Calculated properties

[DFT-r2SCAN] amorphous InGaZnO4 (cooled at 270 K/ps) (remark: a learned potential made the glass): share of Ga atoms with coordination number 4 = 71 %, share of Ga atoms with coordination number 5 = 27 %, share of Ga atoms with coordination number 6 = 2 %